Simulation summary

r2SCAN ΔSCF on r2SCAN+rVV10 geometries predicts that a surface Ti atom (bonded to 7 Si, and to O of the adsorbate; level with the adsorbate-free surface's top heavy atom; one of 2 alike) beside reacted H2O2 (split into OH (on Ti) and OH (on Si and Ti)) on pristine C54 TiSi2(001) (coverage = 0.64/nm2) (remark: its lab check passed, but had no case like this; the thin slab distorts; the surface is metastable, as it has a lower form; other products may be lower) has a ΔE_B(Ti 2p3/2) relative to the substrate line of 0.70 eV, an initial-state Ti 2p3/2 chemical shift referenced to the substrate signal of 1.11 eV and a relaxation contribution to the Ti 2p3/2 chemical shift with respect to the substrate peak of -0.41 eV. RPBE ΔSCF on r2SCAN+rVV10 geometries gives a surface Ti atom (bonded to 5 N, and to I of the adsorbate; 0.1 Å below the adsorbate-free surface's top heavy atom) beside intact adsorbed EtI on clean (100) surface of TiN (coverage = 0.86/nm2) (remark: its lab check passed, but had no case like this) a ΔE_B(Ti 2p3/2) relative to the substrate line of 0.06 eV.